crystal	space group	system	theory	ε⊥ (normal to the (001) plane) [%]
tetragonal ordered MgS₀.₈Te₀.₂	I4̄m2	(001) biaxial strain, ε = +2%	r2SCAN meta-GGA	-3.184
tetragonal Rh₂PdAuNi₄Ge₄	I4mm	(001) biaxial strain, ε = +1.6%	r2SCAN meta-GGA	-1.448
tetragonal MgLa₂SiO₆	I4/m	(001) biaxial strain, ε = +2.4%	r2SCAN meta-GGA	-1.552
stannite Cu₂MnSnSe₄	I4̄2m	(001) biaxial strain, ε = +2%	r2SCAN meta-GGA	-2.582
tetragonal ZrTe	P4/nmm	(001) biaxial strain, ε = -1.2%	r2SCAN+D3(BJ)	0.842
tetragonal MgGa₂SiN₄	I4̄2m	(001) biaxial strain, ε = +1.5%	r2SCAN meta-GGA	-1.974
tetragonal ordered MgSe₀.₂₅Te₀.₇₅	I4̄2m	(001) biaxial strain, ε = -1.6%	r2SCAN meta-GGA	2.088
tetragonal Ca₄AuCu	I422	(001) biaxial strain, ε = +2%	r2SCAN meta-GGA	-1.593